Simulation summary

trigonal PbAs₂O₆ (space group P-31m), pressurized to 2.5 GPa / GGA-PBEsol / mean atomic volume: 12.5 A^3/atom
TiInP2 (space group P4/mmm) / rVV10 / average DOS within approximately ±0.2 eV of the Fermi level: 0.584 states/eV per atom / Fermi-surface average of vF: 4.664 10⁵ m/s / GH: 48.52 GPa / Young's modulus (Voigt–Reuss–Hill average): 123.6 GPa / C11: 183.8 GPa / C12: 70.15 GPa
trigonal ordered In₀.₂₅Ga₀.₇₅Sb (space group P3m1), (0001) biaxial strain, ε∥ = +3%, ε⊥ = 0 / PBEsol+D3(BJ) / strain energy: 18.62 meV per atom / average of the two in-plane principal stresses (tension taken as positive): 3.385 GPa
monoclinic VLiSSe (space group Cm) / RPBE / magnetic moment: 0.00 μB/atom
cubic AlGa₂Mn (space group Fm-3m) / PET-OMat-S (machine-learned potential) (remark: not the ground state; without LO-TO splitting) / top zone-centre optical mode: 180 cm⁻¹
hexagonal In₂ScP₂As (space group P-6m2), pressurized to 4.5 GPa / PBE+D3(BJ) / average DOS within approximately ±0.2 eV of the Fermi level: 0.222 states/eV per atom
Li2AgF3 (space group P63/mcm) / WC / bulk modulus: 68 GPa
Cd2STe (space group P-4m2), +0.5% biaxial strain in the (110) plane / DFT-LDA (remark: without LO-TO splitting) / top zone-centre optical mode: 269 cm⁻¹